Calculated properties

the reaction COOH* → CO2* + H* on Ru(10-15) / rev-vdW-DF2 / TS O···H distance (bond cleavage) 1.41 Å / absolute value of the transition-state imaginary frequency, frozen slab 1197 cm-1 / q_ads(TS), net Bader charge -0.72 e / ZPE correction to E_a,fwd -0.23 eV
the reaction MoO(OH)Br2* → MoO2Br2* + H* on Mo(110) / rev-vdW-DF2 / TS O···H distance (bond cleavage) 1.21 Å / absolute value of the transition-state imaginary frequency, frozen slab 1307 cm-1 / q_ads(TS), net Bader charge -2.17 e / ZPE correction to E_a,fwd -0.18 eV
W(110) surface reaction step CH3CH2OH(s) + N(CH3)2(s) → HN(CH3)2(s) + CH3CH2O(s), with (s) denoting an adsorbed surface species / rev-vdW-DF2 / TS O···H distance (bond cleavage) 0.98 Å / d_TS(H-N), forming bond 2.44 Å / absolute value of the transition-state imaginary frequency, frozen slab 115 cm-1 / q_ads(TS), net Bader charge -0.52 e / ZPE correction to E_a,fwd -0.01 eV
the reaction CH3OH* + F* → CH3O* + HF* on Ir(211) / rev-vdW-DF2 (remark: the saddle is mainly another motion than the bond's breaking) / TS O···H distance (bond cleavage) 1.06 Å / d_TS(H-F), forming bond 1.38 Å / absolute value of the transition-state imaginary frequency, frozen slab 49 cm-1 / q_ads(TS), net Bader charge -0.51 e / ZPE correction to E_a,fwd -0.02 eV
reaction dmap* + H2O* → Hdmap* + OH* on Ni(111), Hdmap: 1-dimethylamino-2-propanol, dmap: 1-dimethylamino-2-propoxide / rev-vdW-DF2 / TS O···H distance (bond cleavage) 1.38 Å / d_TS(O-H), forming bond 1.08 Å / absolute value of the transition-state imaginary frequency, frozen slab 53 cm-1 / q_ads(TS), net Bader charge -0.50 e / ZPE correction to E_a,fwd -0.05 eV
reaction H2O* + O* → 2 OH* on Si-terminated tetragonal MoSi2(112) / rev-vdW-DF2 / TS O···H distance (bond cleavage) 1.16 Å / d_TS(H-O), forming bond 1.31 Å / absolute value of the transition-state imaginary frequency, frozen slab 476 cm-1 / q_ads(TS), net Bader charge -1.67 e
the reaction COOH* → CO2* + H* on N-terminated ε-TaN(10-11) / rev-vdW-DF2 / TS O···H distance (bond cleavage) 1.18 Å / absolute value of the transition-state imaginary frequency, frozen slab 1180 cm-1 / q_ads(TS), net Bader charge -1.28 e / ZPE correction to E_a,fwd -0.14 eV
surface reaction H2O* + F* ⟶ HF* + OH* on the Cu(111) slab / rev-vdW-DF2 / TS O···H distance (bond cleavage) 2.16 Å / d_TS(H-F), forming bond 0.94 Å / absolute value of the transition-state imaginary frequency, frozen slab 290 cm-1 / q_ads(TS), net Bader charge -0.64 e / ZPE correction to E_a,fwd -0.05 eV
COOH* → CO2* + H* on the Al-terminated Al3Ti(110) surface / rev-vdW-DF2 (remark: further bonds break past the saddle) / TS O···H distance (bond cleavage) 1.39 Å / absolute value of the transition-state imaginary frequency, frozen slab 1388 cm-1 / q_ads(TS), net Bader charge -2.22 e / ZPE correction to E_a,fwd -0.24 eV